tetragonal Mo₅Si₃ (space group I4/mcm, #140) was studied in r²SCAN, where its ΔH_f equals -0.40 eV per atom. Experiment gives it a formation enthalpy of -67.8 kcal/mol (298 K).